DFT results

Compound, System, Theory, Remark, Result
clean monoclinic HfO2(-111) slab, "C atom (in C2F3O2; bonded to 2 O and C) of reacted CF3COOH (split into C2F3O2 (on Hf) and H (on O)), surface coverage 0.76 nm⁻²", r2SCAN on r2SCAN+rVV10 geometries, other products may be lower, Bader effective charge of carbon in the ground state 1.78 e
clean β-Si3N4(0001) slab, "C atom (bonded to 2 H, N and C; C-N 1.46 Å, C-C 1.53 Å; one of 3 alike) of intact adsorbed Hf(NEtMe)4, surface coverage 0.67 nm⁻²", r2SCAN on r2SCAN+rVV10 geometries, "the surface is metastable, as it has a lower form; partly dissociated, with a bond stretched by over 18%", "Bader effective charge of carbon in the ground state 0.41 e; final-state Bader charge of C, including the core-hole charge -0.73 e; adsorbate Bader electron gain in the core-hole state (overstates charge transfer) 0.21; initial-state ΔBE(C 1s) range across like atoms (max − min) 0.19 eV"